First-principles data

Mg2TiGeO6 (R3) by DFT (r2SCAN) → electron band mass 1.58 m_0
Y2InAl (Amm2) by DFT-PBEsol → longitudinal sound speed in the polycrystalline material 4.485 km/s, vt (polycrystal) 2.385 km/s, θD^el 267.8 K
SrNiRuGe2 (I-4m2) by rMS-RPBEl → formation energy per atom -0.49 eV per atom
LaCu (R-3m) by MS1 (remark: doubtful: it includes the strain energy of another functional's geometry) → formation energy per atom -0.15 eV per atom
La10PN (P2/m) by DFT (r2SCAN) → density of states within about 0.4 eV of the Fermi energy 1.243 states/eV per atom, GH 10.72 GPa, Young's modulus (Voigt–Reuss–Hill average) 28.53 GPa, ν (Hill average) 0.331, longitudinal sound speed in the polycrystalline material 2.715 km/s, vt (polycrystal) 1.365 km/s
GdTi2Mn3 (P4/mmm) by DFT-PBEsol (remark: not the ground state) → magnetic moment 1.76 Bohr magnetons per atom
Tl2SnMg2Te4 (C2/m) by DFT-PBEsol (remark: without LO-TO splitting) → top zone-centre optical mode 271 cm⁻¹
ZnAlGaSe3Te (P1) by DFT (r2SCAN) → volume 25.9 A^3/atom
Cu2HgIn2Se4S (Cm) by DFT (LDA) (remark: doubtful: it includes the strain energy of another functional's geometry) → formation energy per atom -0.39 eV per atom
BeZn4S4Te (R3m), -2.4% [11-20] uniaxial strain by HISS → volume 19.9 A^3/atom
NbCrN (P4/nmm), +1% [001] uniaxial strain by OFR2 → density of states within about 0.2 eV of the Fermi energy 0.376 states/eV per atom, energy difference ΔE with respect to the unstrained lattice 1.516 meV atom⁻¹, uniaxial tensile stress (negative in compression) 4.536 GPa
Ga2Al2N3As (P3m1), +1% biaxial strain parallel to (0001) by DFT (r2SCAN) (remark: without LO-TO splitting) → top zone-centre optical mode 708 cm⁻¹
SnTaNbS5O (Cm) by DFT (r2SCAN) (remark: doubtful: the gap is so narrow that the bands may be inverted) → electron band mass 1.21 m_0
RbCu3Se2 (P-3m1) by hybrid DFT (HSE06) → calculated Eg 2.70 eV
PtZnSi4N4 (P42/mcm) by DFT (r2SCAN) → volume 29.0 A^3/atom
YPdAl5 (P4/mmm) by MACE-MPA-0 (machine-learned potential) → formation energy per atom -0.53 eV per atom